{"compound": "LiAgIn₂Te₄", "space_group": "I4̄", "method": "PET-OMat-S (machine-learned potential)", "G_Hill [GPa]": 10.25, "Young's modulus (Voigt–Reuss–Hill average) [GPa]": 27.30, "elastic stiffness coefficient c11 [GPa]": 34.28, "elastic stiffness coefficient c12 [GPa]": 22.46, "elastic stiffness coefficient c13 [GPa]": 23.31, "elastic stiffness coefficient c33 [GPa]": 37.11}
{"compound": "GaTaC₂", "space_group": "R3m", "method": "MACE-MPA-0 (machine-learned potential)", "G_Hill [GPa]": 57.75, "Young's modulus (Voigt–Reuss–Hill average) [GPa]": 153.8, "elastic stiffness coefficient c11 [GPa]": 258.5, "elastic stiffness coefficient c12 [GPa]": 107.0, "elastic stiffness coefficient c13 [GPa]": 108.5, "elastic stiffness coefficient c33 [GPa]": 208.7}
{"compound": "PbSiO₃", "space_group": "Cmcm", "experiment": "PbSiO3 (amorphous): Young's modulus 44.08 GPa", "method": "r2SCAN+rVV10", "G_Hill [GPa]": 79.16, "Young's modulus (Voigt–Reuss–Hill average) [GPa]": 199.5, "polycrystalline Poisson's ratio ν (Hill average)": 0.260, "longitudinal sound speed in the polycrystalline material [km/s]": 5.351, "transverse acoustic velocity vT in polycrystalline form [km/s]": 3.046}
{"compound": "B1 InN", "system": "at the lattice parameters of HfN", "method": "GGA-PBE", "G_Hill [GPa]": 132.8, "Young's modulus (Voigt–Reuss–Hill average) [GPa]": 341.3, "elastic stiffness coefficient c11 [GPa]": 442.4, "elastic stiffness coefficient c12 [GPa]": 175.7, "elastic stiffness coefficient c44 [GPa]": 132.5}
{"compound": "Pd2Ni2GeSi3", "space_group": "Pm", "method": "PET-OMat-S (machine-learned potential)", "G_Hill [GPa]": 51.80, "Young's modulus (Voigt–Reuss–Hill average) [GPa]": 138.6, "polycrystalline Poisson's ratio ν (Hill average)": 0.338, "longitudinal sound speed in the polycrystalline material [km/s]": 5.420, "transverse acoustic velocity vT in polycrystalline form [km/s]": 2.682, "Debye temperature ΘD from the average sound velocity [K]": 371.5}
{"compound": "RuCoPtNi", "space_group": "Pmmm", "method": "SevenNet-l3i5 (machine-learned potential)", "G_Hill [GPa]": 76.72, "Young's modulus (Voigt–Reuss–Hill average) [GPa]": 205.6}
{"compound": "face-centered cubic Ru", "experiment": "Ru (P63/mmc): shear modulus 170 GPa (296 K), Young's modulus 430 GPa; Ru (hcp, P63/mmc): Poisson's ratio 0.251", "method": "GFN1-xTB (tight binding)", "G_Hill [GPa]": 150.8, "Young's modulus (Voigt–Reuss–Hill average) [GPa]": 366.5, "elastic stiffness coefficient c11 [GPa]": 346.8, "elastic stiffness coefficient c12 [GPa]": 148.6, "elastic stiffness coefficient c44 [GPa]": 199.7, "polycrystalline Poisson's ratio ν (Hill average)": 0.215}
{"compound": "YScO₃", "space_group": "R3̄", "method": "r²SCAN", "G_Hill [GPa]": 73.17, "Young's modulus (Voigt–Reuss–Hill average) [GPa]": 191.3, "elastic stiffness coefficient c11 [GPa]": 291.3, "elastic stiffness coefficient c12 [GPa]": 145.0, "elastic stiffness coefficient c13 [GPa]": 104.8}
{"compound": "PtPdSi", "space_group": "F4̄3m", "method": "PET-OMat-S (machine-learned potential)", "G_Hill [GPa]": 35.23, "Young's modulus (Voigt–Reuss–Hill average) [GPa]": 98.95, "elastic stiffness coefficient c11 [GPa]": 207.1, "elastic stiffness coefficient c12 [GPa]": 155.1, "elastic stiffness coefficient c44 [GPa]": 43.22, "polycrystalline Poisson's ratio ν (Hill average)": 0.404}
{"compound": "ordered Si₀.₅Ge₀.₅", "space_group": "P6₃mc", "system": "P63mc before relaxation", "method": "PET-MAD-S 1.6 (machine-learned potential)", "G_Hill [GPa]": 49.69, "Young's modulus (Voigt–Reuss–Hill average) [GPa]": 122.9, "elastic stiffness coefficient c11 [GPa]": 148.9, "elastic stiffness coefficient c12 [GPa]": 50.61, "elastic stiffness coefficient c13 [GPa]": 31.15, "elastic stiffness coefficient c33 [GPa]": 177.2}
{"compound": "Pb2TiSnO6", "space_group": "P4/mmm", "method": "SevenNet-l3i5+D3(BJ) (machine-learned potential)", "G_Hill [GPa]": 85.18, "Young's modulus (Voigt–Reuss–Hill average) [GPa]": 217.1, "elastic stiffness coefficient c11 [GPa]": 280.3, "elastic stiffness coefficient c12 [GPa]": 95.08, "elastic stiffness coefficient c13 [GPa]": 100.5, "elastic stiffness coefficient c33 [GPa]": 289.8}
{"compound": "W₃AlC₂", "space_group": "P6₃/mmc", "method": "PET-MAD-S 1.6 (machine-learned potential)", "G_Hill [GPa]": 121.7, "Young's modulus (Voigt–Reuss–Hill average) [GPa]": 313.0, "elastic stiffness coefficient c11 [GPa]": 369.5, "elastic stiffness coefficient c12 [GPa]": 140.0, "elastic stiffness coefficient c13 [GPa]": 189.0, "elastic stiffness coefficient c33 [GPa]": 446.9}
{"compound": "TiSiO₄", "space_group": "Cmmm", "method": "GGA-PBE", "G_Hill [GPa]": 144.5, "Young's modulus (Voigt–Reuss–Hill average) [GPa]": 359.9}
{"compound": "RuIrGeSi", "space_group": "Pmn21", "method": "SevenNet-0 (machine-learned potential)", "G_Hill [GPa]": 46.92, "Young's modulus (Voigt–Reuss–Hill average) [GPa]": 128.7, "polycrystalline Poisson's ratio ν (Hill average)": 0.372, "longitudinal sound speed in the polycrystalline material [km/s]": 4.544, "transverse acoustic velocity vT in polycrystalline form [km/s]": 2.052, "Debye temperature ΘD from the average sound velocity [K]": 281.4}
{"compound": "Zn₅SSe₂Te₂", "space_group": "Imm2", "method": "PET-OMAD-S+D3(BJ) (machine-learned potential)", "G_Hill [GPa]": 26.67, "Young's modulus (Voigt–Reuss–Hill average) [GPa]": 70.20, "polycrystalline Poisson's ratio ν (Hill average)": 0.316, "longitudinal sound speed in the polycrystalline material [km/s]": 4.224, "transverse acoustic velocity vT in polycrystalline form [km/s]": 2.190, "Debye temperature ΘD from the average sound velocity [K]": 256.4}
{"compound": "ordered HgS₀.₅Te₀.₅", "space_group": "P3m1", "method": "LDA", "G_Hill [GPa]": 10.71, "Young's modulus (Voigt–Reuss–Hill average) [GPa]": 30.24, "elastic stiffness coefficient c11 [GPa]": 71.11, "elastic stiffness coefficient c33 [GPa]": 87.59, "elastic stiffness coefficient c44 [GPa]": 9.83, "transverse acoustic velocity vT in polycrystalline form [km/s]": 1.158}
{"compound": "NaLaCu10", "space_group": "P6/mmm", "method": "PET-OMat-S (machine-learned potential)", "G_Hill [GPa]": 36.74, "Young's modulus (Voigt–Reuss–Hill average) [GPa]": 97.26, "elastic stiffness coefficient c11 [GPa]": 128.1, "elastic stiffness coefficient c12 [GPa]": 63.05, "elastic stiffness coefficient c13 [GPa]": 72.05, "elastic stiffness coefficient c33 [GPa]": 166.4}
{"compound": "Cr₃Si₄As₂", "space_group": "C222", "method": "PET-OMat-S (machine-learned potential)", "G_Hill [GPa]": 74.04, "Young's modulus (Voigt–Reuss–Hill average) [GPa]": 193.4}
{"compound": "CuZnGe2O6", "space_group": "R3", "method": "MACE-MPA-0 (machine-learned potential)", "G_Hill [GPa]": 74.62, "Young's modulus (Voigt–Reuss–Hill average) [GPa]": 197.1, "elastic stiffness coefficient c11 [GPa]": 323.7, "elastic stiffness coefficient c12 [GPa]": 158.9, "elastic stiffness coefficient c13 [GPa]": 108.3, "elastic stiffness coefficient c33 [GPa]": 267.3}
{"compound": "Ga₂AlAs₃", "space_group": "I4̄m2", "method": "PET-MAD-S 1.6 (machine-learned potential)", "G_Hill [GPa]": 40.09, "Young's modulus (Voigt–Reuss–Hill average) [GPa]": 99.85, "elastic stiffness coefficient c11 [GPa]": 126.2, "elastic stiffness coefficient c12 [GPa]": 22.61, "elastic stiffness coefficient c13 [GPa]": 47.26, "elastic stiffness coefficient c33 [GPa]": 101.6}
{"compound": "ZrTaGe₂", "space_group": "R3̄m", "method": "PET-OMat-S (machine-learned potential)", "G_Hill [GPa]": 42.66, "Young's modulus (Voigt–Reuss–Hill average) [GPa]": 115.2, "elastic stiffness coefficient c11 [GPa]": 185.2, "elastic stiffness coefficient c12 [GPa]": 80.20, "elastic stiffness coefficient c13 [GPa]": 117.5, "elastic stiffness coefficient c33 [GPa]": 150.7}
{"compound": "CoHfF₆", "space_group": "Fm3̄m", "method": "PET-OMat-S (machine-learned potential)", "G_Hill [GPa]": 31.97, "Young's modulus (Voigt–Reuss–Hill average) [GPa]": 84.74, "elastic stiffness coefficient c11 [GPa]": 180.9, "elastic stiffness coefficient c12 [GPa]": 30.65, "elastic stiffness coefficient c44 [GPa]": 16.51, "polycrystalline Poisson's ratio ν (Hill average)": 0.325}
{"compound": "2H-GaP", "experiment": "GaP (F-43m): shear modulus 56.5 GPa, Young's modulus 139 GPa (polycrystal, 298 K)", "method": "GFN1-xTB (tight binding)", "G_Hill [GPa]": 39.29, "Young's modulus (Voigt–Reuss–Hill average) [GPa]": 99.09, "elastic stiffness coefficient c11 [GPa]": 126.0, "elastic stiffness coefficient c12 [GPa]": 46.16, "elastic stiffness coefficient c13 [GPa]": 32.71, "elastic stiffness coefficient c33 [GPa]": 146.6}
{"compound": "Fe₇Pd", "space_group": "Im3̄m", "method": "MACE-MPA-0 (machine-learned potential)", "G_Hill [GPa]": 77.41, "Young's modulus (Voigt–Reuss–Hill average) [GPa]": 203.6, "elastic stiffness coefficient c11 [GPa]": 238.9, "elastic stiffness coefficient c12 [GPa]": 155.8, "elastic stiffness coefficient c44 [GPa]": 117.2, "polycrystalline Poisson's ratio ν (Hill average)": 0.315}